In experiments on Ni2B (I4/mcm), the band gap is 0 eV (metallic, no gap). Within r2SCAN+rVV10, Ni2B (I4/mcm) is found to have a calculated band gap of 0.00 eV.
CuC2S2O6F6 (P-1) was studied in HSE06+D3, where its highest vibration at Γ, without the longitudinal shift, in HSE06 equals 1305 cm⁻¹, its share of the strongest infrared line in the strength of all, in HSE06 equals 24 %, its strength of the strongest infrared line in HSE06 equals 1738 km/mol per formula unit and its strength per volume of all the infrared lines in HSE06 equals 32.22 km/mol per Å³.
ordered W0.5Mo0.5 (Cmmm) was studied in phonons alone in r2SCAN, at 300 K, where its mean free path of electrons at 300 K in r2SCAN equals 15.7 nm.
The (111) surface of ScNi2Al (Fm-3m) (no spin) was studied in r2SCAN+rVV10, where its surface energy equals 2.10 J/m2.
Within G0W0@r2SCAN, Ga2Se5 (C2/m) (start: r²SCAN) is found to have a least direct gap by G0W0 from r2SCAN of 2.38 eV and an excess of the least direct gap over the band gap by G0W0 from r2SCAN of 0.38 eV.
Within DFT (r2SCAN), VNb2B6 (P6/mmm) is found to have a volume of 8.7 Å³/atom.
Within DFT (r2SCAN), MgB2C2 (Pnnm) is found to have a lattice thermal conductivity along a at 300 K by the Boltzmann equation in r2SCAN of 52.42 W/(m K), a lattice thermal conductivity along b at 300 K by the Boltzmann equation in r2SCAN of 12.36 W/(m K), a lattice thermal conductivity along c at 300 K by the Boltzmann equation in r2SCAN of 82.05 W/(m K), a free path beyond which half of the heat is carried at 300 K by the Boltzmann equation in r2SCAN of 21.9 nm, a mean lattice thermal conductivity with one isotope of each element at 300 K by the Boltzmann equation in r2SCAN of 56.28 W/(m K) and a share of the heat-carrying phonons' scattering that is by four-phonon collisions at 300 K by the Boltzmann equation in r2SCAN of 4.0 %.
Within r2SCAN, of the electrons alone, at long wavelengths, ordered Mg0.75Zn0.25Te (P-43m) is found to have a birefringence of 0.000 and a refractive index of 2.361.
MgGeAs2 (I-42d) was studied in hybrid DFT (HSE06), where its lattice thermal conductivity along a at 300 K by the Boltzmann equation in HSE06 equals 15.05 W/(m K), its lattice thermal conductivity along b at 300 K by the Boltzmann equation in HSE06 equals 15.05 W/(m K), its lattice thermal conductivity along c at 300 K by the Boltzmann equation in HSE06 equals 17.13 W/(m K), its free path beyond which half of the heat is carried at 300 K by the Boltzmann equation in HSE06 equals 177.8 nm, its mean lattice thermal conductivity with one isotope of each element at 300 K by the Boltzmann equation in HSE06 equals 16.11 W/(m K) and its share of the heat-carrying phonons' scattering that is by four-phonon collisions at 300 K by the Boltzmann equation in HSE06 equals 10.0 %.
PbLa4Se3 (I4/mmm) was studied in DFT (r2SCAN), where its density equals 6.76 g/cm³, its energy above competing phases equals 2 meV/atom, its cohesive energy equals 5.17 eV/atom and its states at Fermi level equals 0.42 per eV per atom.
Within r2SCAN, for one domain at 0 K, kesterite-type ZnAg2GeS4 is found to have a size of the longitudinal piezoelectric coefficient d along c of 0.0 pC/N.
Ti2Tl2O5 (C2/m) was studied in hybrid DFT (HSE06), where its calculated least direct gap equals 3.40 eV.
Y2TeS2 (Immm) was studied in r2SCAN+rVV10, where its lattice thermal conductivity along a at 300 K by the Boltzmann equation in r2SCAN equals 5.24 W/(m K), its lattice thermal conductivity along b at 300 K by the Boltzmann equation in r2SCAN equals 5.47 W/(m K), its lattice thermal conductivity along c at 300 K by the Boltzmann equation in r2SCAN equals 3.31 W/(m K), its free path beyond which half of the heat is carried at 300 K by the Boltzmann equation in r2SCAN equals 21.5 nm, its mean lattice thermal conductivity with one isotope of each element at 300 K by the Boltzmann equation in r2SCAN equals 4.73 W/(m K) and its share of the heat-carrying phonons' scattering that is by four-phonon collisions at 300 K by the Boltzmann equation in r2SCAN equals 23.8 %.
In3Mg5Na2 (I4/mmm) was studied in anisotropic Eliashberg theory in r2SCAN, where its superconducting temperature by anisotropic Eliashberg theory in r2SCAN, with any correction for spin-orbit coupling equals 0.0 K.
TbSCl (P21/c) (temperature: 300) was studied in r2SCAN+rVV10, where its lattice thermal conductivity along c at 300 K by the Boltzmann equation in r2SCAN equals 3.09 W/(m K).
Within DFT (r2SCAN), Sn2Pd2Ac (Fddd) is found to have a volume of 24.5 Å³/atom.
Mn9Zn3O16 (P-4m2) was studied in derived from displacements and Berry phases for the dielectric response (r2SCAN), where its mean frequency of the polar vibrations equals 298 cm⁻¹.
ZnCu3Mg2 (R-3m) was studied in DFT (r2SCAN), where its phonon-limited resistivity at 300 K along the best direction equals 4.10 μΩ cm, its ratio of the highest to the lowest resistivity by direction equals 1.30, its phonon-limited resistivity at 77 K by Ziman's formula in r2SCAN equals 0.71 μΩ cm, its rise of the phonon-limited resistivity with temperature at 300 K in r2SCAN equals 0.366 % per K, its Drude lifetime of the electrons at 300 K in r2SCAN equals 17.4 fs and its plasma energy in r2SCAN equals 7.62 eV.
Ni8Sc3Ca (R3m) was studied in DFT (r2SCAN), where its bulk modulus equals 140 GPa.
Within r2SCAN+rVV10, ZnHf2(105) surface (I4/mmm) is found to have a surface energy of 2.22 J/m2.
Within DFT (r2SCAN), the (111) surface of BaCu2Sb2 (P4/nmm) is found to have a surface energy of 0.59 J/m2.
MgHo2GeO6 (P2_1/c) was studied in DFT (r2SCAN), where its shear modulus equals 103 GPa and its Young's modulus equals 260 GPa.
chalcopyrite NaPN2 (I-42d) was studied in hybrid DFT (HSE06), where its calculated least direct gap equals 6.32 eV.
ScCuSrTe3 (Pnma) (temperature: 300) was studied in DFT (r2SCAN), where its lattice thermal conductivity along c at 300 K by the Boltzmann equation in r2SCAN equals 0.85 W/(m K).
Within DFT (r2SCAN), Pd2LuSi (Pnma) is found to have a volume of 16.9 Å³/atom.
Ti3Te2 (I4/mmm) was studied in r2SCAN+rVV10, where its largest atomic moment equals 0.94 μB, its magnetisation equals 0.00 T, its size of the spin polarisation at Fermi level equals 0.00 % and its lead of parallel spins over the best other order equals -46 meV per magnetic atom.
Cu2GaAlS4 (I-4) was studied in strained cells' levels (r2SCAN, without spin-orbit coupling), where its electrons' deformation potential equals 6.6 eV.
The (211) surface of Nb3W (Fm-3m) was studied in DFT (r2SCAN), where its work function equals 3.82 eV.
MnSn2O6 (Pbcn) (temperature: 300) was studied in Boltzmann equation in r2SCAN+U (remark: without scattering by spins), where its mean lattice thermal conductivity at 300 K by the Boltzmann equation in r2SCAN+U equals 16.99 W/(m K), its lattice thermal conductivity in r2SCAN+U at 300 K in the worst direction equals 15.29 W/(m K) and its ratio of the lattice thermal conductivity in r2SCAN+U at 300 K in the best direction to that in the worst equals 1.24.
Within hybrid DFT (HSE06), SrO3 (P-42_1m) is found to have a calculated least direct gap of 4.56 eV.
WAs14O24 (P1) was studied in r2SCANh, where its net moment equals 0.00 μB/atom.
Within a fit to the RPA's screening (on r2SCAN's bands), GeSiS3 (P2_1/c) is found to have an inverse range of the screening of 1.22 Å⁻¹.